With HSE06, we obtain for silicon on the aluminum site near the interface of a-Al2O3 on a-SiO2 (interface 2, depth 0.1 Å into a-Al2O3, 4 oxygen neighbors) (remark: one site in one model; shallow levels aren't counted; includes a wider rearrangement of the stack) a stable defect charge at EF − EV = 0, with EV that of a-Al2O3 of 1 e and a charge state of lowest formation energy at the conduction band minimum of amorphous Al2O3 of -1 e.